Calculated properties

GeSb₄S₇ (space group P3̄m1), +1.5% (0001) biaxial strain / HSE06 / calculated band gap 0.74 eV
Ni₂ZnSn₄ (space group R3̄m) / WC / calculated band gap 0.00 eV
CaGeO3 wollastonite (space group P-1), +2.4% biaxial strain in the (001) plane, other dimensions held / HSE06 / calculated band gap 5.17 eV
CuAu-ordered CuInS2 (space group P-4m2), -0.8% biaxial strain in the (001) plane / r2SCAN / calculated band gap 0.37 eV [experiment: unstrained CuInS2 (I-42d): band gap 1.53 eV (bulk)]
C₈H₈I₄ (space group P2₁/c) / r2SCAN+D3(BJ) / calculated band gap 2.62 eV
Ti₄Co₃IrP₄ (space group P4̄3m), with the lattice vectors of Ti₄Co₃IrAs₄ / RS-DDH / calculated band gap 1.23 eV
CdSn₄Se₅ (space group I4/m), P = 1.5 GPa / LAK / calculated band gap 0.51 eV
ZrMo₃S₈ (space group Imm2) / GFN1-xTB (tight binding) (remark: doubtful: it relaxed to a cell whose proportions differ from the given one's by over 8%) / calculated band gap 0.13 eV
Ba₂SiOSe₃ (space group P2₁/m) / HSE12 / calculated band gap 3.73 eV
ZrCoSi (space group Pnma) / HSE06 / calculated band gap 0.00 eV
La₂YScO₆ (space group P2₁/c), +1.6% (001) biaxial strain / TASK / calculated band gap 5.41 eV
La₂Pd₂Ag (space group Cmmm), -2% (001) biaxial strain / r2SCAN-L / calculated band gap 0.00 eV
CuBC₄N₄ (space group P4̄3m), +2% (110) biaxial strain / HSE06 / calculated band gap 4.73 eV
Ti₂ZrSnS₈ (space group P2/m) / r2SCAN+rVV10 / calculated band gap 0.42 eV
Zr₅Zn₂Al (space group I4/mmm) / HSE06 / calculated band gap 0.00 eV
Sr4Zn3Ga (space group Pmm2) / HSE06 / calculated band gap 0.00 eV